DFT results

crystal & symmetry & method & long-wavelength limit of the optical refractive index n∞ & electronic part of the relative permittivity (εel) & refractive index n (λ = 589 nm) & Δn(λ → ∞) & refractive-index anisotropy at 589 nm & absorption threshold for vertical transitions at α = 1 μm⁻¹ [eV] \\
\hline
La2GeI2 & R-3m & r2SCAN+rVV10 shifted to the HSE06 gap & 3.34 & 11.1 & 2.72 & 0.732 & 0.498 & 0.76 \\